Computed values

Compound & Case & Method & Remark & Core-level Cl 2p3/2 binding-energy shift (relative to Cl bonded to Ge in gaseous GeCl4) [eV] & Initial-state part of the Cl 2p3/2 shift (relative to Cl bonded to Ge in gaseous GeCl4) [eV] & Final-state (screening) part of the Cl 2p3/2 shift (relative to Cl bonded to Ge in gaseous GeCl4) [eV] \\
\hline
clean (-111)-oriented monoclinic HfO$_{2}$ surface & Cl atom (in Cl3Ge; bonded to Ge) of reacted GeCl4 (split into Cl3Ge (on Hf and O) and Cl (on Hf)), adsorbate coverage of 0.76 per nm² & r2SCAN ΔSCF on r2SCAN+rVV10 geometries & not checked against measurements; other products may be lower & -0.88 & 0.21 & -1.09 \\